At the DFT-PBEsol level, AlNi3Ti2 (P4/mmm, no. 123) (in the Ti2Ru3Al lattice) shows a mean density of states in a window of roughly ±0.2 eV centred on E_F of 1.136 states/eV per atom.
At the BEEF-vdW level, TiPdAuIn (F-43m) shows a mean density of states in a window of roughly ±0.2 eV centred on E_F of 0.642 states/eV per atom and an average Fermi velocity of 3.885 10⁵ m/s.
According to DFT-HSE06, ZnPb2HgTe4 (C2/m, no. 12) (in the HgSn2ZnTe4 lattice) has a mean density of states in a window of roughly ±0.2 eV centred on E_F of 0.166 states/eV per atom.
According to DFT-r2SCAN, MnNi5 (Cmmm) has a mean density of states in a window of roughly ±0.2 eV centred on E_F of 0.668 states/eV per atom, a spin polarization near E_F of -55.19 % and a largest local magnetic moment (spin contribution) of 3.618 μ_B.
According to optB86b-vdW, NbTiC2 (Pmm2, no. 25) (in the WNbC2 lattice) has a mean density of states in a window of roughly ±0.2 eV centred on E_F of 0.852 states/eV per atom and an average Fermi velocity of 2.657 10⁵ m/s.
According to rev-vdW-DF2, Au2Pt2Mo (P-3m1, no. 164) has a mean density of states in a window of roughly ±0.2 eV centred on E_F of 0.882 states/eV per atom.
According to mBEEF, Pd2ScSb (I4/mmm, no. 139) (remark: doubtful: it relaxed to a cell whose proportions differ from the given one's by over 8%) has a mean density of states in a window of roughly ±0.2 eV centred on E_F of 0.294 states/eV per atom and an average Fermi velocity of 4.870 10⁵ m/s.
According to DFT-HSE06, PdTaGe2 (P4/nmm, no. 129) has a mean density of states in a window of roughly ±0.2 eV centred on E_F of 0.431 states/eV per atom, a G_VRH of 76.14 GPa, a VRH-averaged elastic modulus E of 198.4 GPa, a stiffness matrix element C11 of 255.7 GPa, a stiffness matrix element C12 of 142.4 GPa and a stiffness matrix element C13 of 116.6 GPa.
At the DFT (LDA) level, TaZrHf2N4 (Pmm2, no. 25) shows a mean density of states in a window of roughly ±0.2 eV centred on E_F of 0.352 states/eV per atom.
At the DFT-HSE06 level, BaAlAu2Ga (I-4m2) shows a mean density of states in a window of roughly ±0.2 eV centred on E_F of 0.453 states/eV per atom.
According to v2-sregTM, In2RhY (Cmcm, no. 63) (under biaxial strain of +1.6% in the (100) plane) has a mean density of states in a window of roughly ±0.2 eV centred on E_F of 0.594 states/eV per atom.
At the DFT-r2SCAN level, Zr3VO (Pm-3m) shows a mean density of states in a window of roughly ±0.2 eV centred on E_F of 0.699 states/eV per atom.
At the WC level, AgPd4Y (F-43m, no. 216) shows a mean density of states in a window of roughly ±0.2 eV centred on E_F of 0.784 states/eV per atom.
At the BLYP+SOC level, Mg4AgAl (I422) shows a mean density of states in a window of roughly ±0.2 eV centred on E_F of 0.436 states/eV per atom.
At the r2SCAN+rVV10 level, InNiMg (I4mm, no. 107) (in the MgPtIn lattice) shows a mean density of states in a window of roughly ±0.2 eV centred on E_F of 0.435 states/eV per atom and an average Fermi velocity of 6.440 10⁵ m/s.
At the r2SCAN+SOC level, CuIr2Ta (I4/mmm, no. 139) (+1.6% biaxial strain parallel to (001), zero out-of-plane strain) shows a mean density of states in a window of roughly ±0.2 eV centred on E_F of 0.516 states/eV per atom, an average Fermi velocity of 4.957 10⁵ m/s, an E_strained − E_unstrained of 12.77 meV per atom and a mean in-plane stress σ_∥ (positive = tensile) of 8.536 GPa.
According to HISS, AlAu3 (Immm, no. 71) has a mean density of states in a window of roughly ±0.2 eV centred on E_F of 0.191 states/eV per atom and an average Fermi velocity of 11.69 10⁵ m/s.
According to DFT (LDA), HfW5Ga2 (P-4m2) (remark: doubtful) has a mean density of states in a window of roughly ±0.2 eV centred on E_F of 0.440 states/eV per atom.
At the BEEF-vdW level, SnSr2SiGe (Pm, no. 6) shows a mean density of states in a window of roughly ±0.2 eV centred on E_F of 0.356 states/eV per atom.
According to WC, Sr2CuN2 (I4/mmm) has a mean density of states in a window of roughly ±0.2 eV centred on E_F of 0.763 states/eV per atom.
At the SCAN+rVV10 level, AuNiTi2 (P4mm, no. 99) shows a mean density of states in a window of roughly ±0.2 eV centred on E_F of 0.741 states/eV per atom and an average Fermi velocity of 2.923 10⁵ m/s.
At the DFT-r2SCAN level, PdTe5 (Cmmm, no. 65) (pressurized to 1.5 GPa) (remark: doubtful) shows a mean density of states in a window of roughly ±0.2 eV centred on E_F of 0.342 states/eV per atom.
According to vdW-DF-cx, NbMo2Cu (Ama2) has a mean density of states in a window of roughly ±0.2 eV centred on E_F of 1.028 states/eV per atom.
According to DFT-PBEsol, HfV3P2 (I4mm) has a mean density of states in a window of roughly ±0.2 eV centred on E_F of 0.799 states/eV per atom, a G_VRH of 65.77 GPa, a VRH-averaged elastic modulus E of 177.9 GPa, a stiffness matrix element C11 of 229.4 GPa, a stiffness matrix element C12 of 209.7 GPa and a stiffness matrix element C13 of 142.0 GPa.
At the vdW-DF2 level, CuGe2Bi3 (Imm2) shows a mean density of states in a window of roughly ±0.2 eV centred on E_F of 0.306 states/eV per atom.
According to DFT-PBEsol, Fe2AlSi2 (P-3m1) has a mean density of states in a window of roughly ±0.2 eV centred on E_F of 0.870 states/eV per atom, a G_VRH of 89.97 GPa, a VRH-averaged elastic modulus E of 233.5 GPa, a stiffness matrix element C11 of 326.6 GPa, a stiffness matrix element C12 of 121.1 GPa and a stiffness matrix element C13 of 97.05 GPa.
At the DFT-PBEsol level, YMgLaAg (F-43m) shows a mean density of states in a window of roughly ±0.2 eV centred on E_F of 1.250 states/eV per atom, an average Fermi velocity of 2.467 10⁵ m/s, a G_VRH of 17.79 GPa, a VRH-averaged elastic modulus E of 47.75 GPa, a stiffness matrix element C11 of 61.12 GPa and a stiffness matrix element C12 of 45.08 GPa.
At the BLYP level, IrTi2Si2 (P4/mbm, no. 127) shows a mean density of states in a window of roughly ±0.2 eV centred on E_F of 0.568 states/eV per atom.
According to DFT (LDA), Al2Co2Si (P-3m1, no. 164) has a mean density of states in a window of roughly ±0.2 eV centred on E_F of 0.592 states/eV per atom.
According to DFT-PBEsol, Cd5S3Se2 (Immm, no. 71) has a mean density of states in a window of roughly ±0.2 eV centred on E_F of 0.199 states/eV per atom.
At the PBEsol+SOC level, In4Pd3Ir (P4/mmm, no. 123) shows a mean density of states in a window of roughly ±0.2 eV centred on E_F of 0.330 states/eV per atom.
According to WC, WPdPt (Cmcm) has a mean density of states in a window of roughly ±0.2 eV centred on E_F of 0.628 states/eV per atom.